Compound	Case	Theory	Remark	Result
zinc-blende Ge0.5Si0.5	argon interstitial defect, under the most favourable growth conditions for the dopant, Δμ_Ar = 0 eV relative to the elemental phase	r²SCAN with HSE06 band edges	a lower state may be missing; not checked against measurements	formation energy with Fermi level at valence band top (charge 0) 5.88 eV; formation energy with Fermi level in mid gap 5.88 eV
gaseous TiMe4	name: tetramethyltitanium	binary-encounter-Bethe (BEB) theory on Hartree-Fock orbitals with an ωB97M-V threshold	not checked against measurements; Hartree-Fock's electronic state may differ from DFT's	total electron-impact ionization cross section at 70 eV 16.6 Å²; total electron-impact ionization cross section at 100 eV 16.0 Å²; total electron-impact ionization cross section at 200 eV 12.6 Å²; total electron-impact ionization cross section at 500 eV 7.34 Å²; total electron-impact ionization cross section at 1000 eV 4.44 Å²
sapphire (alumina)	lanthanum atom occupying an aluminum lattice site	DFT-HSE06	-	highest stable charge 2 e; lowest stable charge 0.00 e
MoSi2(10-11) surface reaction Si3H8* → SiH3SiH2SiH2* + H* (hexagonal crystal structure, Si-terminated slab)	-	harmonic transition-state theory on RPBE//rev-vdW-DF2	the saddle has no imaginary mode on a rigid slab; the saddle is mainly another motion than the bond's breaking; the reactant is unbound in this method, so this means little	log10 of the forward rate constant in s⁻¹ (200 °C) 7.3; log10 of the forward rate constant in s⁻¹ (300 °C) 8.1; log10 of the forward rate constant in s⁻¹ (400 °C) 8.7
CH2CHCCH adsorbed on Rh(211)	-	rev-vdW-DF2	-	shortest bond from adsorbate C to surface Rh 2.03 Å; C-H bond length within the adsorbate 1.10 Å; longest C-C bond length within the adsorbate 1.46 Å
perovskite SrTiO3 with 4 Ba for Sr in 8 formula units	one quasi-random cell, (001) film at +3% biaxial strain, space group Ama2, pseudocubic axes a ≤ b	DFT-PBEsol	not checked against measurements; for one orientation of the dopants; omits the quantum motion that keeps real SrTiO3 non-polar; includes local shifts around the defects	mean polar displacement of Ti along a 0.165 Å; mean polar displacement of Ti along b 0.165 Å; mean polar displacement of Ti along c 0.000 Å
an extra Al atom in amorphous SiO2 of ordinary density, built by bond switching	charge 0, mean over cells	DFT-r2SCAN	not checked against measurements; the glass is a bond-switching model	barrier to migrate 10 Å from its lowest site 2.64 eV
m-phase HfO2 (P21/c) with a titanium content of 6.25% of all cations	epitaxially strained to the (111) plane of the polar phase at -3% biaxial strain, in its own lowest-energy orientation, single Hf30Ti2O64 SQS	r²SCAN+rVV10	the monoclinic phase is strongly distorted	mean Born effective charge of Ti 5.21 e; mean Born effective charge of Hf 5.17 e; mean Born effective charge of O -2.59 e
short-circuited Ta(111)/wurtzite Al0.67Sc0.33N(0001)/Ta(111) capacitor	8 cation planes thick, ordered alloy with zigzag chains of the rarer cation, bcc Ta strained to fit the film, single domain	r²SCAN+rVV10	not checked against measurements	mean out-of-plane polar cation-anion offset in the bulk 0.50 Å
gallium nitride	hydrogen atom occupying a nitrogen lattice site	DFT-r2SCAN	-	Bader charge of the H atom (defect charge +2) -0.55 e; Bader charge of the H atom (defect charge 0) -0.52 e
wurtzite GaN with Gd on 8.33% of the cation sites	(0001) film at +1% biaxial strain, one quasi-random Ga44Gd4N48 cell, single domain	DFT-r2SCAN	not checked against measurements	piezoelectric constant e33 1.13 C/m²; piezoelectric constant e31 -0.37 C/m²; piezoelectric constant e15 -0.23 C/m²; piezoelectric constant e31,f of a clamped film -0.73 C/m²
wz-GaN:Sr,Ti with 8.33% Sr and 8.33% Ti as percentages of all cation sites	zero stress, one Ga40Sr4Ti4N48 special quasirandom structure (SQS), single-domain	DFT-HSE06	not checked against measurements	elastic constant C11 296 GPa; elastic constant C12 128 GPa; elastic constant C13 104 GPa; elastic constant C33 309 GPa; elastic constant C44 81 GPa
amorphous SiO2 with 4.1 OH per nm²	reaction [C2H2N3]* + HfCl4 → Cl* + [C2H2N3]HfCl3 at a full inhibitor layer of 1,2,4-triazole (bound by triazole + OH* → C2H2N3* + H2O; 3.4 per nm²), 1.45 nm² cell, gas at 10 Pa	transition-state theory on optB88-vdW//r²SCAN+rVV10	not checked against measurements; an unconfirmed saddle; one patch of a glass that a learned potential made; the slab has a lower form; with estimated vibrations	log10 of the net rate per site in s⁻¹, ignoring competing reactions (150 °C) -7.4; log10 of the net rate per site in s⁻¹, ignoring competing reactions (250 °C) -3.5; log10 of the net rate per site in s⁻¹, ignoring competing reactions (350 °C) -2.2
O vacancy near the amorphous HfO2/amorphous InGaZnO4 interface	z = 6.5 Å into a-InGaZnO4 (z = 0 at interface 2), bonding neighbors: 1 Ga, 1 In, 1 Zn	TASK	one site in one model; a nearby site is lower; a lower state of another sort isn't counted; a lower structure may be missing; the same calculation in HSE06 missed its lab check	transition level above valence band of amorphous InGaZnO4 (+2/0) 1.14 eV
bond scission in a free AlF(NH2) molecule to form AlF and NH2	-	B2GP-PLYP-D3(BJ)//ωB97X-D3(BJ)	not checked against measurements	bond dissociation energy at 0 K 2.38 eV
interstitial C at the coincidence interface of B20 CoSi(001) with Ta-terminated WC-type TaN(0001)	interfacial solute density of one atom per 1.54 nm², 8:21 surface cells in coincidence at 0°, TaN side strained by -0.5% and -1.5%	DFT-r2SCAN	this method missed its lab check; an idealized interface, with no sites tried inside the TaN; the host has moments that may be an artifact; the interface was relaxed in a higher electronic state; a lower, rearranged form isn't counted; the conductor would break within itself first	Rice-Wang change in the work of separation per solute atom (negative if embrittling) (solute on the CoSi fracture surface) 1.00 eV; change in the work of separation per area (solute on the CoSi fracture surface) 0.10 J/m²